Compound, System, Functional, Remark, Activation barrier from the separately adsorbed reactants [eV]
reaction MoO2Cl2* + Al* → MoO2Cl* + AlCl* on Mo(321) precovered with 5.4 Al per nm², slab cell with a surface area of 1.11 nm², r2SCAN+rVV10//rev-vdW-DF2, the same calculation in rev-vdW-DF2 missed its lab check on clean surfaces' barriers; it may split as it lands, 0.51
reaction Rh(acac)(cod)* + H* → Rh(cod)* + Hacac* on Rh(211) precovered with 11.2 H per nm², "1.78 nm² cell, Hacac: acetylacetone (enol), acac: acetylacetonate, cod: 1,5-cyclooctadiene", optB88-vdW//rev-vdW-DF2, "the same calculation in rev-vdW-DF2 missed its lab check on clean surfaces' barriers; the barrier may be too high, as the path starts above the reactants' lowest state; the barrier may be too low, as DFT didn't follow the whole path; DFT didn't follow the whole path", 1.05
the reaction NH3* + O* → NH2* + OH* on Si/Ti-terminated Ti5Si3(0001), -, rev-vdW-DF2, this method missed its lab check; the program warned about an electronic state; an adsorbed atom has sunk below the surface, 1.90
surface reaction between adsorbed Pt(acac)2 and O yielding Pt(acac)* and CH3C(O)2CHC(CH3)O* at Pt(111), acac: acetylacetonate, RPBE//rev-vdW-DF2, "the saddle is only one stage's, and another may be higher; DFT didn't follow the whole path", 1.86
reaction RuCl2(CO)3* + Zn* → RuCl(CO)3* + ZnCl* on Ru(0001) precovered with 15.7 Zn per nm², slab cell with a surface area of 1.59 nm², optB88-vdW//rev-vdW-DF2, the same calculation in rev-vdW-DF2 missed its lab check on clean surfaces' barriers; it may split as it lands, 0.06
elementary step Al(C2H5)3(ads) + ZrF4(ads) → Al(C2H5)3F(ads) + ZrF3(ads) on Al-terminated D0_23 ZrAl3(110), -, rev-vdW-DF2, "this method missed its lab check; the barrier may be too low, as DFT didn't follow the whole path", 1.57
surface step MoF6* + H* → MoF5* + HF* on the Si-terminated (112) surface of tetragonal MoSi2 with 7.3 pre-adsorbed H per nm², slab cell with a surface area of 1.24 nm², optB88-vdW//rev-vdW-DF2, "the same calculation in rev-vdW-DF2 missed its lab check on clean surfaces' barriers; the layer rearranges into a higher form than its reference, and a lower one may exist; a ligand has nearly left the adsorbed molecule; a lower path, on which other bonds change too, may exist", 2.64
reaction Ir(EtCp)(CO)2* + O* → Ir(CO)2* + cyclo[C(CH2CH3)(O)CHCHCHCH]* on Ir(111) precovered with 7.4 O per nm², slab cell with a surface area of 1.61 nm², rev-vdW-DF2, "this method missed its lab check on clean surfaces' barriers; the barrier may be too low, as DFT didn't follow the whole path; DFT didn't follow the whole path", 1.62